Crystal & Symmetry & System & Method & Result \\
\hline
tetragonal lead zirconium oxide & P4mm & - & GGA-PBEsol & calculated electronic band gap 2.12 eV \\
tetragonal ordered Sn0.5Ge0.5O & P4/nmm & -1.5% equibiaxial strain in (001) & r2SCAN+rVV10 & atomic volume 15.0 Å³/atom \\